1. 3C-SiC [F-43m], interstitial C, in its lowest form at each charge: hybrid DFT (HSE06) (remark: not checked against measurements) transition level above the valence band top at a hydrostatic volume change of -1.5% (+2/+1) 1.046 eV, transition level above the valence band top at a hydrostatic volume change of +1.5% (+2/+1) 1.018 eV, transition level above the valence band top at -2% biaxial strain in the (001) plane in the most favourable orientation (+2/+1) 0.879 eV, transition level above the valence band top at +2% biaxial strain in the (001) plane in the most favourable orientation (+2/+1) 0.654 eV, transition level above the valence band top at -1% strain under uniaxial stress along [110] in the most favourable orientation (+2/+1) 0.944 eV, transition level above the valence band top at +1% strain under uniaxial stress along [110] in the most favourable orientation (+2/+1) 0.933 eV
2. β-silicon nitride [P6₃/m], Si-site Y (YSi), global-minimum configuration found for each charge state: hybrid DFT (HSE06) (remark: the supercell may bias an open shell's anisotropy; not checked against measurements) transition level above the valence band top at a hydrostatic volume change of -1.5% (+1/0) 0.623 eV, transition level above the valence band top at a hydrostatic volume change of +1.5% (+1/0) 0.182 eV, transition level above the valence band top at +2% biaxial strain in the (001) plane (+1/0) 0.269 eV, transition level above the valence band top at -1% strain under uniaxial stress along [100] in the most favourable orientation (+1/0) 0.521 eV, transition level above the valence band top at +1% strain under uniaxial stress along [100] in the most favourable orientation (+1/0) 0.439 eV